magnesium monoxide in Fm-3m, N-for-O substitution, charge 0, 1 unpaired e⁻, defect conc. 1E20/cm³, temp. 300 K, BTE-RTA / HSE06 (partly with r²SCAN force constants) + T-matrix and Boltzmann transport (remark: the same calculation in r2SCAN missed its lab check; leaves out scattering by the defect's spin or reorientation; the change in the bonds probably reaches beyond the atoms calculated) / frequency below which phonons carry 50% of the heat 6.2 THz / phonon MFP Λ at κ_cum/κL = 50% 29 nm
bromellite (beryllium monoxide), F-for-O substitution, defect charge +1, conc. 1E20 cm-3, temp. 300 K, relaxation-time approx., w/o free-carrier scattering / HSE06 (partly with r²SCAN force constants) + T-matrix and Boltzmann transport (remark: the same calculation in r2SCAN missed its lab check on dopants that give free carriers; the defect's scattering is probably a little low) / frequency below which phonons carry 50% of the heat 9.3 THz / phonon MFP Λ at κ_cum/κL = 50% 63 nm
c-boron monophosphide, Cu interstitial defect, defect charge +1, conc. 1E20 cm-3, temp. 300 K, relaxation-time approx., w/o free-carrier scattering / HSE06 (partly with r²SCAN force constants) + T-matrix and Boltzmann transport (remark: the same calculation in r2SCAN missed its lab check on dopants that give free carriers) / frequency below which phonons carry 50% of the heat 6.2 THz / phonon MFP Λ at κ_cum/κL = 50% 120 nm
zinc-blende gallium monoarsenide, Sb-for-Ga substitution, uncharged defects at 1E20/cm3, 300 K, relaxation-time approx. / HSE06 (partly with r²SCAN force constants) + T-matrix and Boltzmann transport (remark: the same calculation in r2SCAN missed its lab check; rough, as its electronic state depends on the k-points; the force constants are rough) / frequency below which phonons carry 50% of the heat 2.7 THz / phonon MFP Λ at κ_cum/κL = 50% 62 nm
bixbyite diindium trioxide in Ia-3, V_In, C2 site of the In sublattice, net charge -3, 1x10^20 defects per cm^3, RTA solution at 300 K, ignoring scattering by free electrons and holes / PBEsol (partly with r²SCAN force constants) + T-matrix and Boltzmann transport (remark: the same calculation in r2SCAN missed its lab check on dopants that give free carriers; the defect's scattering is probably a little low; the change in the bonds probably reaches beyond the atoms calculated; a lower structure may have been missed; this charge state may not be the stable one) / frequency below which phonons carry 50% of the heat 1.2 THz / phonon MFP Λ at κ_cum/κL = 50% 160 nm
ZB indium monophosphide, Pb-for-In substitution, defect charge +1, conc. 1E20 cm-3, temp. 300 K, relaxation-time approx., w/o free-carrier scattering / HSE06 (partly with r²SCAN force constants) + T-matrix and Boltzmann transport (remark: the same calculation in r2SCAN missed its lab check on dopants that give free carriers; the defect's scattering is probably a little low) / frequency below which phonons carry 50% of the heat 1.2 THz / phonon MFP Λ at κ_cum/κL = 50% 350 nm
cubic boron nitride, V_N, defect charge +3, conc. 1E20 cm-3, temp. 300 K, relaxation-time approx., w/o free-carrier scattering / r²SCAN + T-matrix and Boltzmann transport (remark: this method missed its lab check on dopants that give free carriers; the defect's scattering is probably a little low; a lower structure may have been missed; this charge state may not be the stable one) / frequency below which phonons carry 50% of the heat 6.1 THz / phonon MFP Λ at κ_cum/κL = 50% 400 nm
diamond (carbon), substitutional Pt, defect density 1e20 cm-3, -1 charge state, 3 unpaired spins, 300 K, BTE-RTA, electron-phonon scattering not included / r²SCAN + T-matrix and Boltzmann transport (remark: this method missed its lab check on dopants that give free carriers; leaves out scattering by the defect's spin or reorientation) / frequency below which phonons carry 50% of the heat 13 THz / phonon MFP Λ at κ_cum/κL = 50% 140 nm
wurtzite aluminium nitride, Ta-for-Al substitution, defect charge +2, conc. 1E20 cm-3, temp. 300 K, relaxation-time approx., w/o free-carrier scattering / r²SCAN + T-matrix and Boltzmann transport (remark: this method missed its lab check on dopants that give free carriers; the defect's scattering is probably a little low) / frequency below which phonons carry 50% of the heat 6.8 THz / phonon MFP Λ at κ_cum/κL = 50% 43 nm
β-trisilicon tetranitride, Al interstitial defect, defect charge +3, conc. 1E20 cm-3, temp. 300 K, relaxation-time approx., w/o free-carrier scattering / r²SCAN + T-matrix and Boltzmann transport (remark: this method missed its lab check on dopants that give free carriers; the defect's scattering is probably a little low; this method makes the pure crystal's conductivity far too high) / frequency below which phonons carry 50% of the heat 3.6 THz / phonon MFP Λ at κ_cum/κL = 50% 260 nm
4H-carborundum, Mg interstitial defect, 4H structure, charge state +2, defect density 1e20 cm^-3, 300 K, BTE-RTA, electron-phonon scattering not included / HSE06 (partly with r²SCAN force constants) + T-matrix and Boltzmann transport (remark: the same calculation in r2SCAN missed its lab check on dopants that give free carriers; the defect's scattering is probably a little low; from a small supercell, whose images affect the defect strongly) / frequency below which phonons carry 50% of the heat 3.8 THz / phonon MFP Λ at κ_cum/κL = 50% 1100 nm
diamond cubic Si in Fd-3m, Nb on Si's site, charge -1, 2 unpaired electrons, no free-carrier scattering, 1e20 defects/cm³, 300 K, relaxation-time approximation / PBEsol (partly with r²SCAN force constants) + T-matrix and Boltzmann transport (remark: the same calculation in r2SCAN missed its lab check on dopants that give free carriers; leaves out scattering by the defect's spin or reorientation; from a small supercell, whose images affect the defect strongly) / frequency below which phonons carry 50% of the heat 1.3 THz / phonon MFP Λ at κ_cum/κL = 50% 980 nm
IGZO in R3m, Na-for-Ga substitution, ordered cell, defect charge -2, defect density 1e20 cm⁻³, relaxation time approximation at 300 K, scattering by free carriers not included / PBEsol (partly with r²SCAN force constants) + T-matrix and Boltzmann transport (remark: the same calculation in r2SCAN missed its lab check on dopants that give free carriers; the defect's scattering is probably a little low; the real, disordered material conducts heat much less well) / frequency below which phonons carry 50% of the heat 1.4 THz / phonon MFP Λ at κ_cum/κL = 50% 210 nm
α-aluminum(III) oxide, As-for-Al substitution, defect charge +2, conc. 1E20 cm-3, temp. 300 K, relaxation-time approx., w/o free-carrier scattering / r²SCAN + T-matrix and Boltzmann transport (remark: this method missed its lab check on dopants that give free carriers; the defect's scattering is probably a little low) / frequency below which phonons carry 50% of the heat 4.2 THz / phonon MFP Λ at κ_cum/κL = 50% 58 nm
zinc-blende boron monoarsenide, Ni-for-B substitution, defect density 1e20 cm-3, -1 charge state, 2 unpaired spins, 300 K, BTE-RTA, electron-phonon scattering not included / PBEsol (partly with r²SCAN force constants) + T-matrix and Boltzmann transport (remark: the same calculation in r2SCAN missed its lab check on dopants that give free carriers; leaves out scattering by the defect's spin or reorientation; from a small supercell, whose images affect the defect strongly; sensitive to a small gap between the defect's levels) / frequency below which phonons carry 50% of the heat 5.1 THz / phonon MFP Λ at κ_cum/κL = 50% 92 nm